DFT results

When an fcc polycrystalline Rh interconnect with a 1 nm dielectric liner (trench twice as deep as wide, 295 K, diffuse walls, grains as long as the conductor is wide) is calculated with r2SCAN + a Boltzmann-Landauer line model (remark: not checked against measurements; some of the line model's inputs missed their lab checks; the comparison may favor copper; the functionals differ widely on the bulk resistivity), the ratio of its resistance to that of a Cu line with a 1 nm liner (10 nm wide trench) is 1.30, the ratio of its resistance to that of a Cu line with a 1 nm liner (20 nm wide trench) is 1.52 and the ratio of its resistance to that of a Cu line with a 1 nm liner (50 nm wide trench) is 1.94.

When a polycrystalline fluorite CoSi2 interconnect line with no liner (trench twice as deep as wide, 295 K, diffuse walls, grains as long as the conductor is wide) is calculated with r2SCAN + a Boltzmann-Landauer line model (remark: not checked against measurements; some of the line model's inputs missed their lab checks; the comparison may favor copper; the grain boundaries' resistance may not be converged; a grain boundary is taken without spin, though a magnetic state lies lower; the grain boundaries' resistance may depend on the cell), the ratio of its resistance to that of a Cu line with a 1 nm liner (10 nm wide trench) is 3.08, the ratio of its resistance to that of a Cu line with a 1 nm liner (20 nm wide trench) is 3.94 and the ratio of its resistance to that of a Cu line with a 1 nm liner (50 nm wide trench) is 4.65.